Computed values

We ran GW (G0W0@r2SCAN) on Ga3 N3 O1 Zn1 (P1) and found that its theoretical band gap is 2.9 eV. When Ac1 Br1 Ge1 Mg1 (R-3m) is calculated with r2SCAN+rVV10 shifted to the HSE06 gap, the refractive index at long wavelengths is 3.02, the electronic permittivity is 9.14, the refractive index at 589 nm is 4.08, the birefringence at long wavelengths is 0.185, the birefringence at 589 nm is 0.297 and the onset of direct absorption at 1 per μm is 1.56 eV. We ran r2SCAN+rVV10 on Rb6H5I (C2/m) and found that its nearest neighbours (Rb–H) is 2.81 Å and its nearest neighbours (Rb–I) is 3.45 Å. When Cr1 Hf2 S6 Tl2 (C2/m) is calculated with r2SCAN shifted to the HSE06 gap, the refractive index at 589 nm (at 3° from a) is 2.09, the refractive index at 589 nm (along b) is 2.41 and the refractive index at 589 nm (nearly perpendicular to the ab plane) is 2.64. When Bi1 Fe1 O6 Pb2 (C2/m) is calculated with r2SCAN+U shifted to the HSE06 gap, the refractive index at long wavelengths is 2.62, the electronic permittivity is 6.87, the refractive index at 589 nm is 2.94, the birefringence at long wavelengths is 0.119, the birefringence at 589 nm is 0.247 and the onset of direct absorption at 1 per μm is 2.17 eV. When S12 Sn5 Sr3 (Ia-3d) is calculated with HSE06, the theoretical band gap with spin-orbit coupling is 0.00 eV. When Ag1 Na2 Se4 U1 (P2/m) is calculated with r2SCAN+rVV10, the resistivity times mean free path along worst axis is 544 ×10⁻¹⁶ Ω m². When Ge1 Mn1 Pt1 (P-6m2) is calculated with r2SCAN, the resistivity times mean free path along worst axis is 13.5 ×10⁻¹⁶ Ω m² and the spin polarisation of current is 26 %. When Ag4 Ga2 In5 (P-1) is calculated with r2SCAN, the shear modulus is 12.8 GPa, the Young's modulus is 35.9 GPa, the Poisson ratio is 0.40, the density is 8.20 g/cm³, the hydrostatic bulk modulus is 57.3 GPa and the universal anisotropy index is 2.5. When Al1 Pd4 Sr4 (P4<sub>2</sub>/n) is calculated with r2SCAN, the absorption of a small sphere in water (400 to 700 nm) is 35 μm²/μm³ and the absorption of a small sphere in water (700 to 1350 nm) is 7.2 μm²/μm³. When AmSbO4 (P21/c) is calculated with r2SCAN, the distance to the next valence band of its spin is 0.00 eV. We ran r2SCAN on Hf1 Rh6 Ti5 (Immm) and found that its elastic constant (C11) is 272 GPa, its elastic constant (C12) is 154 GPa, its elastic constant (C13) is 173 GPa, its elastic constant (C22) is 308 GPa, its elastic constant (C23) is 155 GPa and its elastic constant (C33) is 251 GPa. We ran r2SCAN on Sc2Ru5B2As (P4/mbm) and found that its mean interband ε2 from 800 to 2500 nm is 28. When O6 Te1 Tl1 V1 (P312) is calculated with r2SCAN, the electron mass (in the ab plane) is 0.80 m_e. We ran r2SCAN on Fe4 Nb1 Zn1 (F-43m) and found that its interband ε2 (3 eV) is 20 and its interband ε2 (5 eV) is 9.3. We ran r2SCAN on Cr3 N1 Ta3 (Fd-3m) and found that its states at the Fermi level per eV per atom of its element (Ta 5d) is 0.45, its states at the Fermi level per eV per atom of its element (Cr 3d) is 0.85 and its states at the Fermi level per eV per atom of its element (N 2p) is 0.055. We ran r2SCAN on C2 Nb4 Rh1 (Cmcm) and found that its states at the Fermi level per eV per atom of its element (Nb 4d) is 0.58, its states at the Fermi level per eV per atom of its element (Rh 4d) is 0.71 and its states at the Fermi level per eV per atom of its element (C 2p) is 0.099. When Ga1 Mg1 Sm1 (P-62m) is calculated with r2SCAN, the interband ε2 (3 eV) is 13 and the interband ε2 (5 eV) is 7.0. We ran r2SCAN on Co3 Ga2 Tb1 (P6/mmm) (remark: metallic, and in good metals electrons carry most of the heat) and found that its bulk over shear modulus is 2.26, its longitudinal sound speed is 4.86 km/s, its transverse sound speed is 2.57 km/s, its mean sound speed is 2.87 km/s, its Debye temperature is 348 K and its minimum lattice thermal conductivity is 0.92 W/(m K). When B1 Li1 O6 Si2 (Ibam) is calculated with r2SCAN, the distance to the next valence band is 0.24 eV. We ran r2SCAN+U on Cr2 Li3 Mn2 O8 (P-1) and found that its magnetisation is 0.58 T. We ran r2SCAN on Nb2BeB (Amm2) and found that its nearest neighbours (Be–B) is 2.00 Å, its nearest neighbours (Nb–B) is 2.45 Å and its nearest neighbours (Nb–Be) is 2.46 Å. When B2 In1 Pt7 (C222) is calculated with r2SCAN, the colour CIELAB (L*) is 79, the colour CIELAB (a*) is -1, the colour CIELAB (b*) is 4 and the colour CIELAB (C*) is 4. We ran r2SCAN shifted to the HSE06 gap+SOC on Cs2KTaPo4 (I-42m) and found that its theoretical onset above band gap is 0.04 eV, its onset of direct absorption at 10 per μm is 2.04 eV, its direct absorption at 589 nm is 12 per μm and its efficiency of an ideal solar cell 0.5 μm thick by direct absorption is 32.0 %.